Compound; Symmetry; System; Functional; Remark; Result
near-interface N vacancy in Al₂O₃/Al₀.₂₅Ga₀.₇₅N(0001); -; 3.5 Å into the Al0.25Ga0.75N from interface 2, the N face, (000-1), of Al0.25Ga0.75N against Al2O3, at a site bonded to 4 Ga; HSE06; one site in one model; "total spin magnetization in charge state 0 1 μB; closest Ga–Ga distance across the vacancy at charge 0 2.89 Å; largest Hirshfeld atomic magnetic moment, on Ga, in charge state 0 0.15 μB"
CaF₂; Fm-3m; interstitial bromine atom, in the lowest form on its migration path; r2SCAN; not checked against measurements; "trace of the relaxation volume tensor for q = -1, EF at the VBM 38.3 Å^3; relaxation volume ΔV_rel of the -1 charge state, Fermi energy at the conduction band edge 27.6 Å^3"
PdSi; Pnma; free-standing 1.21 nm thick (010) film, 7 atomic layers, 300 K, current along [001]; PBEsol + non-self-consistent spin-orbit coupling on rescaled r2SCAN geometries; not checked against measurements; "ballistic conductance per unit width for a Fermi level shift of -0.2 eV 4.89 G₀/nm; ballistic conductance per unit width for a Fermi level shift of -0.1 eV 5.72 G₀/nm; ballistic conductance per unit width for a Fermi level shift of +0.1 eV 5.68 G₀/nm; ballistic conductance per unit width for a Fermi level shift of +0.2 eV 5.69 G₀/nm"
Mo(N(CH3)2)4 adsorbed on Mo(110) precovered with 9.1 CO per nm²; -; 1.75 nm² cell; RPBE//rev-vdW-DF2; the same calculation in rev-vdW-DF2 missed its lab check on clean surfaces; energy of adsorption (negative = exothermic) -0.08 eV
In₂O₃ with an amorphous structure; -; "In atom (bonded to 4 O; 3.76 Å from the defect) at an O vacancy (charge +2; the missing O was bonded to 3 In; nearest metals In at 2.1 Å, In at 2.2 Å, In at 2.5 Å, In at 3.4 Å and In at 3.8 Å)"; r2SCAN; "such values missed their lab check, which had only other elements; a learned potential made the glass"; "C_Q (e²qQ/h) of ¹¹⁵In -108 MHz; quadrupolar asymmetry parameter ηQ 0.69"
a-SiO₂ terminated by OH at an areal density of 4.1 nm⁻²; -; "band of the C-C stretch of CH3 bonded to C (mixed with the C-C stretch of CH2 bonded to C and Si; one mode per cell) at the reacting site after the step O-H* + O-Si(nPr)Cl2* → (O)2Si(nPr)Cl* + HCl (earlier: Si(nPr)Cl3 binds at O-H and loses Cl as HCl), 1.5 nm² cell"; PBEsol; "such values missed their lab check in r2SCAN+rVV10; one small patch, and a learned potential made the glass; the product may have lower forms"; harmonic frequency 1034 1/cm
heavily doped InGaZnO₄ (R3m) in which 3.1×10²¹ tin atoms per cm³ replace 25% of the zinc atoms; -; crystal with Ga and Zn in separate layers, periodic array of neutral dopants, at the undoped r2SCAN lattice, site symmetry m, no spin-orbit coupling; HSE06 on r2SCAN geometries; not checked against measurements; calculated intrinsic band gap of the host material 2.996 eV
splitting of the Si–F bond in Si(SiH₃)₃–F (a cluster mimicking Si after halogen-based etching) by molecular water under aqueous conditions; -; 4 further explicit waters, in pure water, associative path; LC-ωPBE-D3(BJ)/SMD//B3LYP-D4; "this method missed its lab check; the change with temperature is unreliable"; "log10(k_Eyring/s⁻¹) per bond at 80 °C in pure water 0.5; log10(k_Eyring/s⁻¹) per bond at 160 °C in pure water 1.0"
RuSi; Pm-3m; ruthenium-site platinum; RPBE on r2SCAN geometries; "not checked against measurements; may not be converged with the cell's size"; Pt impurity formation energy, referenced to bulk Pt and bulk Ru 1.23 eV
CH₃CCHC(CH₃)O adsorbed on the Co/Si-terminated CoSi₂(110) surface; -; -; rev-vdW-DF2; this method missed its lab check; formation energy E_f with respect to gaseous CH₄, H₂O and H₂ 3.66 eV
(0001) face of beta-Si₃N₄ bearing 6.0 fluorine atoms and 6.0 NH per square nanometer; -; etch step (*N)2(*NH)SiF + Cl(g) → (*N)2SiClF + *NH• (Cl• breaking the Si-N back bond (to *NH), from the Si side), 1.50 nm² cell; r2SCAN+rVV10; "the gas has taken charge in one state, which semilocal DFT tends to put too low; the saddle covers only a later part of the step; the saddle may be that of another motion"; zero-point correction to the activation barrier from the adsorbed state -0.06 eV
2×2-reconstructed AlN(0001) surface with N adatoms and H coverage; -; "reaction Ga(C2H5)3(g) + H* → Ga(C2H5)2* + C2H6(g) (exchange with a surface group; the molecule's C atom bonds to the surface group's H atom, and the rest of the molecule stays on the surface) at a surface N adatom, 1.00 nm² cell"; r2SCAN+rVV10; -; "zero-point correction to E_ads before reaction 0.00 eV; ΔE_ZPE of the overall reaction, from separated reactants to separated products -0.01 eV"
In₂O₃:Se (Ia-3, 6.25% of In sites, [Se] = 1.9×10²¹ cm⁻³); -; periodic array of neutral dopants, site beside 6 O, at the undoped r2SCAN lattice, site symmetry 1, no spin-orbit coupling; HSE06 on r2SCAN geometries; "not checked against measurements; another form is close in energy, and other methods may prefer it"; "energy shift of the top of the valence band on doping, with the cores of the host atoms lined up -0.057 eV; band-unfolding weight of the VBM state 72 %; Se-projected weight of the valence-band edge 0.4 %; CBM shift upon doping, with host-core alignment 0.141 eV; spectral weight PKm(k) of the conduction band edge state 74 %; Se contribution to the conduction band minimum 5.4 %"
dissociation of adsorbed AlH₂Cl into AlH₂* and Cl* on Al-terminated NiAl(100); -; -; r2SCAN+rVV10//rev-vdW-DF2; "the same calculation in rev-vdW-DF2 missed its lab check; an earlier saddle may be higher"; "activation barrier relative to the adsorbed reactant 0.28 eV; Ea,app (from the gas-phase reactant) -2.70 eV"
Si-Si bond oxidation in an aqueous medium with ClO⁻ as the oxidant (silicon represented by a SiH(OH)₂-SiH₃ cluster); -; 3 further explicit waters, etchant at 1 mol/L, multistep oxidation; DLPNO-CCSD(T)/CBS//B3LYP-D4 plus ωB97M-V/SMD solvation; this method missed its lab check; "Gibbs free energy of association of the separated reactants into the reactant complex at 25 °C 16.9 kJ/mol; free energy of the Si–O bond-forming transition state TS1 relative to the isolated reactants at 25 °C 37.3 kJ/mol; ΔGIM relative to the sum of the isolated reactants (adduct intermediate, T = 25 °C) 21.0 kJ/mol; Gibbs energy of the second transition state relative to the separated reactants (Si-O forms, Si-Si breaks and O-Cl breaks, 25 °C) 34.7 kJ/mol; ΔG(separated reactants → product complex) at 25 °C -523.0 kJ/mol"
single Sb adatom on the Ag(111) surface; -; unreacted with the surface; PBEsol; the same calculation in r2SCAN+rVV10 missed its lab check; energy required to remove the adatom from the surface to vacuum as a free atom 2.99 eV